Computed values

WC predicts that L12 NiPt3 (Pm-3m) has a density of states within about 0.4 eV of the Fermi energy of 1.490 states/eV per atom and a maximum local spin moment of 0.805 μ_B. r²SCAN+rVV10 gives PbHfCSn (Pmm2) (on the lattice of PbVCSn) (remark: doubtful) an average Fermi velocity of 5.170 10⁵ m/s. PBEsol0 predicts that ScIn₂AlN₄ (P3m1, #156) (cell parameters taken from ScIn₂GaN₄) has a calculated Eg (direct) of 2.523 eV. SevenNet-l3i5+D3(BJ) (machine-learned potential) gives In₂GaAlP₄ (P1, #1) (Cm site ordering, fraction of unlike pairs = 54%) an atomic volume of 22.8 Å^3/atom. r2SCAN predicts that Cd₂HgF₆ (P-3m1, #164) (biaxial ε∥ = +3%, (0001) plane) has an atomic volume of 13.8 Å^3/atom. PET-OMat-S (machine-learned potential) gives CaLaPd4Ge4 (C2/m) (+3% uniaxial strain along [010], other dimensions held) a strain energy Es of 6.829 meV per atom and a uniaxial stress (tension positive) of 3.673 GPa. SevenNet-l3i5 (machine-learned potential) predicts that Na₂GaAlO₄ (C2/m, #12) has an E_form of -2.17 eV atom⁻¹. PBE predicts that CoNiSi₂Bi₂ (R3m, #160) has an atomic volume of 19.0 Å^3/atom.